When PdBeLiBr5 [Pm, #6] (compare: mixture) is calculated with GGA-PBEsol, the GGA-PBEsol bandgap Eg is 0.95 eV.
We ran GGA-PBEsol on Al2BaSi2 [I4/mmm, #139] (compare: structure) and found that its GGA-PBEsol bandgap Eg is 0.00 eV.
We ran GGA-PBEsol on KCu2Se2 [I4/mmm] (compare: unasked) and found that its GGA-PBEsol bandgap Eg is 0.00 eV.